Simulation summary

Q: What does r2SCAN give for an O atom (neighbours Ga at 1.90 Å (which has 5 O), Zn at 2.05 Å (4 O), Zn at 2.06 Å (4 O), In at 2.16 Å (7 O)) in a-In–Ga–Zn–O with cation ratio In:Ga:Zn = 4:1:1 (non-defective cell, melt-quench realization 6) (remark: not checked against measurements; a learned potential made the glass)?
A: The initial-state O 1s core-level binding energy shift relative to the O average in the defect-free film is -0.08 eV.

Task: estimate the r2SCAN result for an O atom (bonded to 1 In and 2 Ga; 2.54 Å from the defect) at interstitial H (charge -1; as H on metal; nearest metals Ga at 1.6 Å, Ga at 2.7 Å, Ga at 2.9 Å, Zn at 3.2 Å and Zn at 3.4 Å) in a-In–Ga–Zn–O with cation ratio In:Ga:Zn = 1:2:1 (remark: not checked against measurements; a learned potential made the glass; usually not the lowest form at this charge; without the cell's charged background, about 0.2 eV higher per unit of positive charge; with the core hole its sign may differ).
Answer: initial-state O 1s core-level binding energy shift relative to the O average in the defect-free film 0.37 eV and defect-induced initial-state shift in the O 1s binding energy of the same atom -0.08 eV